crystal	symmetry	theory	mean atomic volume [Å³/atom]
Na1 Pd2 Sr2	Immm	r2SCAN	26.9